DFT results

| compound | system | method | remark | result |
|---|---|---|---|---|
| a-HfO2/a-InGaZnO4 stack | O atom (bonded to 2 Zn at 1.87 to 1.92 Å and 1 In at 2.03 Å; 2.5 Å from the defect's centre; 0.4 Å into the amorphous InGaZnO4 from the interface) at an O vacancy (charge +2; 2.4 Å into the amorphous InGaZnO4 from the interface) in a stack | HSE06 ΔSCF | atoms' shifts narrowly missed their lab check; one small model of the interface; includes a wider rearrangement of the stack; atoms move off their sites | core-level O 1s binding-energy shift (relative to the same atom without the defect) 0.78 eV |
| orthorhombic-phase (100) Hf0.5Zr0.5O2 on top of a-Al2O3 | O atom (bonded to 1 Al at 1.77 Å, 1 Hf at 2.10 Å and 1 Zr at 2.10 Å; 4.8 Å from the defect's centre; 0.1 Å into the orthorhombic Hf0.5Zr0.5O2 from the interface) at interstitial O (charge -2; 3.4 Å into the amorphous Al2O3 from the interface) in a stack | r2SCAN ΔSCF on HSE06 geometries | atoms' shifts narrowly missed their lab check; one small model of the interface; the alloy is an ordered stand-in; includes a wider rearrangement of the stack; a lower structure may be missing | core-level O 1s binding-energy shift (relative to the mean line inside the orthorhombic Hf0.5Zr0.5O2 without the defect) -0.30 eV |
| a-SiO2/a-InGaZnO4 stack | O atom (bonded to 1 H at 0.99 Å and 2 In at 2.08 to 2.14 Å; bonded to the added H; 1.0 Å into the amorphous InGaZnO4 from the interface) at a Ga vacancy with added 2 H (charge -1; 2.4 Å into the amorphous InGaZnO4 from the interface) in a stack | PBEsol ΔSCF on HSE06 geometries | atoms' shifts narrowly missed their lab check; one small model of the interface; includes a wider rearrangement of the stack; atoms move off their sites | core-level O 1s binding-energy shift (relative to the mean line inside the amorphous InGaZnO4 without the defect) 0.55 eV; initial-state part of the O 1s shift (relative to the mean line inside the amorphous InGaZnO4 without the defect) -0.19 eV; final-state (screening) part of the O 1s shift (relative to the mean line inside the amorphous InGaZnO4 without the defect) 0.74 eV |
| amorphous oxide of Ga and Zn in the atomic ratio 1:1 | O atom (neighbours Ga at 1.84 Å (which has 4 O), Zn at 1.90 Å (4 O), Zn at 1.92 Å (5 O)), quenched sample no. 4, free of defects | LAK ΔSCF on r2SCAN geometries | not checked against measurements; a learned potential made the glass | core-level O 1s binding-energy shift (relative to its element's mean in the defect-free film) -0.02 eV |